Crystal & Symmetry & Case & Functional & Remark & Result \\
\hline
Gd,Ta-codoped polar orthorhombic Hf$_{0.5}$Zr$_{0.5}$O$_2$ (Pca2₁) with 12.5% Gd and 12.5% Ta on the cation sites & - & fully relaxed, single Hf$_{12}$Zr$_{12}$Gd$_4$Ta$_4$O$_{64}$ SQS & DFT (LDA) & not checked against measurements & mean optical permittivity 5.38 \\
the gas-phase dissociative ionization e⁻ + FeCp(SiH3)(CO) → FeCp(SiH3)⁺ (rearranged) + CO + 2 e⁻ & - & - & B2GP-PLYP-D3(BJ)//ωB97X-D3(BJ) & not checked against measurements; spin-contaminated & thermochemical threshold energy at 0 K 8.44 eV \\
Ge-doped antipolar orthorhombic Pbca ZrO$_2$ with 6.25% of the cation sites occupied by Ge & - & coherent with the (111) plane of the polar phase at +2% biaxial strain, in its own most stable orientation, one SQS supercell (Zr$_{30}$Ge$_2$O$_{64}$) & DFT (LDA) & not checked against measurements & shortest edge of the pseudocubic cell 5.030 Å; middle edge of the pseudocubic cell 5.048 Å; longest edge of the pseudocubic cell 5.236 Å \\
clean (001) surface of monoclinic WO$_3$ & - & ordered monolayer of the phosphonic acid C11H25O4P (R-PO(OH)2 → RPO3H* + H*, R = 11-hydroxyundecyl, H* on a surface anion), 3.69 × 10¹⁴ molecules/cm², 2 per cell & BEEF-vdW on rev-vdW-DF2 geometries & not checked against measurements; protons moved, so the layer isn't quite the equation's product & reaction energy per molecule (from the uncoated surface and the gas, negative if favourable) -2.00 eV \\
gas-phase dissociative electron attachment e⁻ + Ti(OEt) → Ti + OEt⁻ & - & - & r2SCAN-D4//ωB97X-D3(BJ) & not checked against measurements; a ground state's spin is unsure & thermochemical threshold energy at 0 K 3.01 eV \\
AlMe2Cl adsorbed on fluorinated MgO(111), with 13.1 bridging F per nm² & - & intact molecule, surface coverage 1.09 nm^-2 & HSE06-D3//r2SCAN+rVV10 & not checked against measurements & adsorption energy (against half a free [AlMe2Cl]2 molecule) 0.03 eV \\
an isolated pair of neutral Li and As atoms & - & lowest electronic state found, relative to the separate atoms & scalar-relativistic ωB97M-V & not checked against measurements & interaction energy (1.4 Å apart) 4.848 eV; interaction energy (1.5 Å apart) 3.252 eV; interaction energy (1.6 Å apart) 1.771 eV; interaction energy (1.8 Å apart) 0.003 eV; interaction energy (2 Å apart) -1.162 eV \\
amorphous oxide with a metal composition of In:Ga:Zn = 2:1:1 & - & O atom (bonded to 3 In and 1 Zn; 3.36 Å from the defect) at an O vacancy (charge +2; the missing O was bonded to 3 In and 1 Zn; nearest metals In at 2.2 Å, In at 2.6 Å, Zn at 2.7 Å, In at 2.7 Å and In at 3.3 Å) & LAK on r2SCAN geometries & such values missed their lab check; a learned potential made the glass; includes a lasting rearrangement of the glass & quadrupole coupling C_Q of ¹⁷O 2.42 MHz \\
F_O in amorphous In-Ga-Zn-O (In:Ga:Zn = 1:2:1) & - & O site, original bond lengths Ga–O 1.88 Å, Zn–O 2.03 and 2.12 Å, In–O 2.32 Å & DFT-r2SCAN & a learned potential made the glass; not checked against measurements; one site in one model; in a larger cell the conduction band may take its electrons; includes a lasting rearrangement of the glass & transition level below conduction band (+1/-1) -0.68 eV \\
amorphous InGaZnO$_4$ cooled from the melt at 3 K/ps & - & O atom (bonded to 3 In; to 3 In and 1 Zn without the defect; 2.19 Å from the defect) at an O vacancy (charge +2; the missing O was bonded to 2 In, 1 Ga and 1 Zn; nearest metals In at 2.0 Å, Zn at 2.1 Å, Ga at 2.3 Å, In at 2.8 Å and In at 2.8 Å) & LAK on r2SCAN geometries & such values missed their lab check; a learned potential made the glass; includes a lasting rearrangement of the glass & quadrupole coupling C_Q of ¹⁷O 4.83 MHz \\
B$_6$K & Pm$\bar{3}$m, No. 221 & structure optimized with r2SCAN & DFT-r2SCAN & - & mean Fermi velocity 7.44 ×10⁵ m/s \\
Al vacancy on Al-terminated D023 Al3Zr(110) & - & bulk-truncated surface, most stable termination & r2SCAN + transition-state theory with r2SCAN vibrations & this method missed its lab check on pure metals' adatoms & log10 of the defect's own diffusion coefficient in cm²/s at 300 °C (across [-110]) -12.8; log10 of the surface mass-transport diffusivity δD in cm³/s at 100 °C (across [-110], stoichiometric crystal) -36.1; log10 of the surface mass-transport diffusivity δD in cm³/s at 300 °C (across [-110], stoichiometric crystal) -26.7; log10 of the surface mass-transport diffusivity δD in cm³/s at 400 °C (across [-110], stoichiometric crystal) -24.1 \\